First-principles data

TiVO4 [I41md] | WC (remark: doubtful: it includes the strain energy of another functional's geometry) | energy of mixing from VO2 and TiO2 in the P42/mnm structure: 18.36 meV/atom